{"compound": "Co4CuAgAl2", "space_group": "Cmmm", "method": "DFT-LDA", "remark": "doubtful: it includes the strain energy of another functional's geometry", "mixing energy relative to Co2CuAl and Co2AgAl in the I4/mmm structure [meV per atom]": 8.739}